Relaxed structures from a DFT study of the aqueous oxidation of the Ge-Si bond of GeH(SiH3)(OH)-SiH3 (a cluster model of SiGe) by H2O2 with F⁻; 3 further explicit waters, its parts already together, multistep oxidation

They can include metastable forms and fragments. Learned potentials proposed many of the starting structures.

The reactants' complex (1 F, 1 Ge, 16 H, 6 O and 2 Si atoms, charge -1, singlet), relaxed in B3LYP-D4 in a continuum of water:
26
pbc="F F F"
O -0.668 0.976 0.679
Ge -1.703 0.778 -0.829
Si -3.055 -1.18 -0.515
Si -0.279 0.787 -2.76
O -1.124 -0.644 2.717
O -0.138 -1.681 2.521
F 1.835 0.462 0.215
O 2.162 -0.311 2.69
O 0.893 -2.024 -0.167
O 3.288 2.207 -1.081
H 0.298 0.818 0.487
H -2.601 2.039 -0.827
H -2.211 -2.39 -0.358
H -3.907 -1.022 0.692
H -3.935 -1.353 -1.701
H -1.141 0.883 -3.968
H 0.624 1.966 -2.72
H 0.532 -0.451 -2.844
H -0.98 -0.036 1.928
H 0.724 -1.207 2.706
H 2.125 0.464 3.27
H 2.103 0.05 1.763
H 1.304 -1.129 -0.134
H 0.386 -2.051 0.668
H 2.721 1.545 -0.604
H 2.745 2.503 -1.826

The products' complex (1 F, 1 Ge, 16 H, 6 O and 2 Si atoms, charge -1, singlet), relaxed in B3LYP-D4 in a continuum of water:
26
pbc="F F F"
O 1.463 -0.867 0.294
Ge 1.741 0.484 -0.867
Si 2.543 2.464 0.21
Si -0.811 0.509 -2.806
O 0.068 0.918 -1.474
O -2.621 -1.289 0.682
F 0.508 0.085 2.448
O -1.214 -1.793 3.147
O -1.371 1.204 0.981
O -0.497 -2.518 -0.658
H -1.926 -1.758 0.165
H 2.481 -0.149 -2.055
H 1.445 3.031 1.026
H 2.955 3.434 -0.835
H 3.702 2.119 1.068
H -0.962 1.691 -3.692
H -2.156 0.056 -2.379
H -0.137 -0.576 -3.564
H -0.341 -3.411 -0.318
H -2.273 -0.37 0.758
H -0.532 -1.102 2.943
H -1.814 -1.739 2.374
H -0.947 1.226 0.1
H -0.661 0.839 1.574
H 1.11 -0.519 1.176
H 0.247 -1.971 -0.298

An intermediate (1 F, 1 Ge, 16 H, 6 O and 2 Si atoms, charge -1, singlet), relaxed in B3LYP-D4 in a continuum of water:
26
pbc="F F F"
O 1.676 0.447 0.788
Ge 1.202 1.005 -0.97
Si 2.943 -0.014 -2.28
Si -1.002 0.61 -1.887
O -1.353 -0.316 -0.298
O -2.684 -0.938 -0.278
F 0.986 1.827 2.579
O -2.312 -1.451 2.481
O -1.652 1.222 1.981
O 0.274 -1.893 1.116
H 0.578 -2.688 0.652
H 1.499 2.519 -0.832
H 4.29 0.447 -1.848
H 2.781 0.296 -3.725
H 2.882 -1.49 -2.109
H -0.414 1.45 -3.073
H -2.175 1.51 -1.668
H -1.267 -0.604 -2.716
H -0.34 -1.429 0.484
H -2.734 -1.204 0.672
H -2.104 -0.49 2.534
H -1.447 -1.852 2.273
H -1.488 0.793 1.108
H -0.763 1.495 2.285
H 1.312 1.206 1.762
H 1.316 -0.457 0.97

An intermediate (1 F, 1 Ge, 16 H, 6 O and 2 Si atoms, charge -1, singlet), relaxed in B3LYP-D4 in a continuum of water:
26
pbc="F F F"
O 1.49 -0.002 0.854
Ge 1.488 0.497 -1.034
Si 3.202 -0.984 -1.835
Si -0.615 0.548 -2.193
O -1.602 -0.316 -0.886
O -1.3 -1.733 -0.784
F 0.084 -1.895 1.421
O -1.449 -0.3 2.936
O 0.314 1.7 2.456
O -3.389 0.25 1.028
H 1.102 0.728 1.439
H 2.089 1.912 -0.847
H 4.516 -0.715 -1.195
H 3.345 -0.834 -3.307
H 2.806 -2.385 -1.538
H 0.26 1.366 -3.217
H -1.568 1.679 -1.952
H -0.892 -0.546 -3.173
H -3.607 1.192 0.978
H -0.781 -1.793 0.065
H -2.201 -0.092 2.332
H -0.915 -0.962 2.433
H -0.137 2.402 1.962
H -0.402 1.049 2.699
H 0.919 -0.857 1.085
H -2.758 0.09 0.274
